Calculated properties

We ran r2SCAN+rVV10 on antipolar orthorhombic (Pbca) ZrO2 with La on 6.25% of the cation sites and V on 6.25% of the cation sites (stress-free, one quasi-random Zr28La2V2O64 cell) and found that its effective coordination number of lanthanum is 6.9, its d_mean(La), bond length is 2.386 Å, its effective coordination number of zirconium is 6.7, its d_mean(Zr), bond length is 2.148 Å, its effective coordination number of vanadium is 4.5 and its d_mean(V), bond length is 1.853 Å. We ran r2SCAN with HSE06 band edges on an interstitial Ni atom (Ni_i) in Mg1 O2 Zn1 (space group Pmc2_1) (alloy with an ordered atomic arrangement) (remark: a lower state may be missing; less sure for a partly filled d or f shell; the host's gap may be too narrow) and found that its (0/+1) defect level above the top of the valence band is 2.96 eV and its (0/+1) defect level below the bottom of the conduction band is 0.91 eV. When the aqueous cleavage of the Ge-Si bond of Ge(OH)-Si at a corner of a ten-atom cage cut from silicon and capped with H, as on a (111) face, with Si elsewhere (a cluster model of SiGe) by water (direct mechanism in pure water, no adduct, 3 extra explicit H2O) is calculated with PBE0-D3(BJ)/SMD//B3LYP-D4 (remark: this method missed its lab check; the change with temperature is unreliable; ωB97M-V's barriers for Ge and SiGe are far above those from measured etch rates), the decadic logarithm of the Eyring–Polanyi rate per bond in s⁻¹ at 80 °C in neat water is -10.2 and the decadic logarithm of the Eyring–Polanyi rate per bond in s⁻¹ at 160 °C in neat water is -7.5. We ran PBEsol ΔSCF on r2SCAN+rVV10 geometries on a C atom (in C13H17HfO; bonded to 3 H and C; 6.1 Å above the adsorbate-free surface's top heavy atom) of the adsorbed product of the step Si-H* + Hf(MeCp)2Me(OMe) → Si-Hf(MeCp)2(OMe)* + CH4 on hydrogen-passivated Si(100)-2×1 surface with a single H on every dimer atom (surface coverage 0.85 nm⁻²) (remark: not checked against measurements; the product may have lower forms) and found that its core-level C 1s binding-energy shift (relative to C bonded to 3 H and C in gaseous Hf(MeCp)2Me(OMe)) is 0.14 eV. When a lattice Ga atom given an initial recoil energy in gallium(III) antimonide (space group F-43m) (PKA coordinated by 4 Sb, 144-atom supercell, 0 K, recoil about 3° off [110] and 38° from the direction to a bonded neighbor, impact parameter 0.2 Å with the Ga atom 4.3 Å ahead, single trajectory, PKA energy 8.29 eV) is calculated with r²SCAN (remark: not checked against measurements), the total formation energy of the relaxed residual defects is 4.07 eV. When gaseous CrO2Cl (name: chlorodioxochromium) is calculated with B2GP-PLYP-D3(BJ)//ωB97X-D3(BJ) (remark: not checked against measurements; the double hybrid and the other functionals disagree; spin-contaminated; this method's vertical and adiabatic electronic energies are in an impossible order, so at least one is poor), the electron affinity (adiabatic) is 4.98 eV. We ran RPBE//rev-vdW-DF2 on the reaction HI* + O* → OH* + I* on Al-terminated Ni2Al3(10-11) (remark: not checked against measurements) and found that its Δ_rE for separately adsorbed species is -1.61 eV. We ran rev-vdW-DF2 on SiH2Cl2 on CoSi2(111), Si termination, precovered with 4.0 (Cp) per nm² (surface cell area 1.49 nm²) (remark: the layer has a lower arrangement that the search missed) and found that its adsorbate net charge from Bader charge analysis is 0.01 e, its adsorbate-induced work function change is -0.21 eV and its highest unscaled harmonic adsorbate frequency ω_max is 2233 cm-1. We ran rev-vdW-DF2 on the band of the W-F stretch of F bonded to W (one mode per cell) at the reacting site after the step WF4* → WF3* + F* (earlier: WF6 dissociates at its bond to F, then the fragment gives F to the face) on bare Ru(0001) (1.0 nm² cell) (remark: not checked against measurements; the product may have lower forms) and found that its surface-normal component of the infrared intensity per cell is 91 km/mol. We ran r²SCAN on Na hopping between interstitial positions in tantalum mononitride (space group P-6m2) and found that its Bader atomic charge of sodium in the transition-state configuration is 0.74 e, its Na magnetic moment at the saddle point is 0 μ_B, its saddle-point relaxation volume is 15.1 Å³, its shortest Na-Ta interatomic distance at the saddle point is 2.08 Å and its shortest Na-N interatomic distance at the saddle point is 2.23 Å. We ran r2SCAN on HSE06 geometries on an interstitial Pt atom (Pt_i) in gallium(III) nitride (charge +3, spin 1/2, about C1 symmetry, nucleus: Pt with 6 N at 2.05 to 2.40 Å and 4 Ga at 2.40 to 2.71 Å, part of the defect and with the most spin) (remark: transition-metal guests' couplings missed their lab check; this charge is never the stable one; much of the isotropic part may be the PAW potential's error; the orbital term is left out, and may be large; in a test radical the isotropic part was over 25% off the all-electron value) and found that its isotropic ¹⁹⁵Pt hyperfine coupling constant A_iso is 415 MHz. When O solute at the Σ5(210)[001] STGB in fcc Au (Γ = 1/0.76 atoms/nm²) is calculated with r²SCAN (remark: this method missed its lab check), the segregation energy at the most stable site, relative to an interstitial site in bulk Au (negative = favorable segregation) is -0.54 eV.